formula	symmetry	system	theory	result
Sr₂HfIrO₆	C2/m	at 10 GPa	rSCAN	density of states within about 0.2 eV of the Fermi level 0.332 states/eV per atom; spin polarisation near the Fermi level -91.03 %; largest spin moment on one atom 0.619 μB
NbZr₂C₂	Immm	-	GAM	density of states within about 0.2 eV of the Fermi level 0.507 states/eV per atom
ordered Nb₀.₃Ta₀.₇	C2/m	-	r2SCAN+rVV10	density of states within about 0.2 eV of the Fermi level 1.346 states/eV per atom
ordered Mo₀.₁₂₅W₀.₈₇₅	P4/mmm	-	DFT-LDA	density of states within about 0.2 eV of the Fermi level 0.534 states/eV per atom